Simulation summary

Within optB88-vdW, Ti incorporated on the Sc sublattice in MgCu2-type Ni₂Sc (1/8 substitution) is found to have a near-Fermi-level density of states (DOS, window half-width ≈ 0.4 eV) of 0.896 states/eV per atom.
Within DFT-PBE, CuAg₂Ir₉ in Pm, monoclinic is found to have a near-Fermi-level density of states (DOS, window half-width ≈ 0.4 eV) of 1.003 states/eV per atom.